First-principles data

PdYAs (No. 62), (100) facet, slab thickness = 3.5 Å
functional: HISS+SOC
ionization energy: 2.55 eV

CsLiZrF6 (P312), (11-20) surface, 5.5 Å film
functional: r2SCAN meta-GGA
ionization energy: 9.49 eV

NiBa<sub>2</sub>F<sub>6</sub>, film, in (0001) orientation,, thickness ≈ 9 Å, indices referred to the ordered cell, Ca substituted for the outermost Ba
functional: HISS
ionization energy: 8.69 eV

CrCu<sub>2</sub>Se<sub>4</sub> (No. 121), nanosheet, 3 monolayers
functional: HSE06 hybrid DFT
ionization energy: 5.42 eV

GaAuSe<sub>2</sub> (No. 121), (101) facet, slab thickness = 15.4 Å
functional: r2SCAN meta-GGA
ionization energy: 6.10 eV

ordered AlP<sub>0.25</sub>As<sub>0.25</sub>Sb<sub>0.5</sub> (No. 8), (010) facet, slab thickness = 6.2 Å
functional: HSE06 hybrid DFT
ionization energy: 5.63 eV

Mg<sub>2</sub>NF (No. 141), (001) facet, slab thickness = 5.0 Å
functional: r2SCAN meta-GGA
ionization energy: 4.00 eV

Al<sub>3</sub>Ga<sub>2</sub>InP<sub>6</sub> (No. 5), (100) facet, slab thickness = 5.9 Å
functional: DFT (PBEsol)
ionization energy: 5.66 eV